{"formula": "K₅NaF₆", "sg": "C2/m", "xc": "DFT-r2SCAN", "calculated minimum direct band gap [eV]": 6.88}
{"formula": "YPuNBr₃", "sg": "C2/m", "xc": "r²SCAN+rVV10", "calculated minimum direct band gap [eV]": 0.69, "calculated band-gap energy (incl. SOC) [eV]": 0.43}
{"formula": "KSrCeCl₆", "sg": "P3̄1c", "xc": "DFT-HSE06", "calculated minimum direct band gap [eV]": 4.87}
{"formula": "Li4BeF6", "sg": "Cc", "xc": "DFT-HSE06", "calculated minimum direct band gap [eV]": 10.30, "calculated band-gap energy (incl. SOC) [eV]": 10.29}
{"formula": "Li2SrThCl8", "sg": "P2/m", "xc": "r²SCAN+rVV10", "calculated minimum direct band gap [eV]": 4.57, "calculated band-gap energy (incl. SOC) [eV]": 4.47}
{"formula": "RbTl2F8", "sg": "C2/m", "xc": "DFT-r2SCAN", "calculated minimum direct band gap [eV]": 1.56, "calculated band-gap energy (incl. SOC) [eV]": 1.44}
{"formula": "Ce₂HfSe₅", "sg": "Pnma", "xc": "DFT-HSE06", "calculated minimum direct band gap [eV]": 1.33}
{"formula": "PbTe", "sg": "I4/mmm", "xc": "DFT-HSE06", "calculated minimum direct band gap [eV]": 1.19, "calculated band-gap energy (incl. SOC) [eV]": 0.15, "calculated E_g^dir (with SOC) [eV]": 0.60, "expt.": "PbTe (phase not stated): band gap = 0.3 eV (298 K, from conductivity slope or optical absorption edge, not stated which); PbTe (rocksalt, Fm-3m): smallest direct gap = 0.32 eV (300 K, direct)"}
{"formula": "LuMnF₆", "sg": "I4/mmm", "xc": "DFT-HSE06", "calculated minimum direct band gap [eV]": 3.39}
{"formula": "C8H7EuO9S", "sg": "P-1", "xc": "DFT-HSE06", "calculated minimum direct band gap [eV]": 2.68}
{"formula": "ZnAmCl₄", "sg": "I4₁/a", "xc": "DFT-HSE06", "calculated minimum direct band gap [eV]": 2.53, "calculated band-gap energy (incl. SOC) [eV]": 1.84}
{"formula": "Cs₃WF₈", "sg": "I4̄2m", "xc": "DFT-HSE06", "calculated minimum direct band gap [eV]": 3.75}
{"formula": "ordered SrBr₀.₅Cl₁.₅", "sg": "Amm2", "xc": "r²SCAN+rVV10", "calculated minimum direct band gap [eV]": 5.42}
{"formula": "ordered Ba₀.₇₅Ca₀.₂₅O", "sg": "Amm2", "xc": "DFT-HSE06", "calculated minimum direct band gap [eV]": 3.75, "calculated band-gap energy (incl. SOC) [eV]": 3.72}
{"formula": "K₂HgGeCl₆", "sg": "R3", "xc": "DFT-HSE06", "calculated minimum direct band gap [eV]": 2.61, "calculated band-gap energy (incl. SOC) [eV]": 1.79, "calculated E_g^dir (with SOC) [eV]": 2.60}
{"formula": "Na₈P₂S", "sg": "C2/m", "xc": "DFT-HSE06", "calculated minimum direct band gap [eV]": 1.16, "calculated band-gap energy (incl. SOC) [eV]": 1.11}
{"formula": "AgRuBrCl₆", "sg": "P1", "xc": "r²SCAN+rVV10", "calculated minimum direct band gap [eV]": 0.31}
{"formula": "Fe3(PO4)2(OH)2", "sg": "P21/c", "xc": "DFT-HSE06", "calculated minimum direct band gap [eV]": 1.83}
{"formula": "Sr₂ZnAs₂", "sg": "Cmc2₁", "xc": "DFT-HSE06", "calculated minimum direct band gap [eV]": 1.18, "calculated band-gap energy (incl. SOC) [eV]": 1.14}
{"formula": "Li₂CrPaSe₄", "sg": "P2/m", "xc": "DFT-HSE06", "calculated minimum direct band gap [eV]": 0.90}
{"formula": "C11H9N5O6", "sg": "P-1", "xc": "DFT-HSE06", "calculated minimum direct band gap [eV]": 2.73, "calculated band-gap energy (incl. SOC) [eV]": 2.71}
{"formula": "Li3Co2H9", "sg": "P63/mmc", "xc": "DFT-r2SCAN", "calculated minimum direct band gap [eV]": 1.47}
{"formula": "Tl₂Ce₂MnS₆", "sg": "C2/m", "xc": "DFT-HSE06", "calculated minimum direct band gap [eV]": 1.54, "calculated band-gap energy (incl. SOC) [eV]": 1.43}
{"formula": "ordered BaSe₀.₂₅S₀.₇₅", "sg": "P2/m", "xc": "r²SCAN+rVV10", "calculated minimum direct band gap [eV]": 2.10}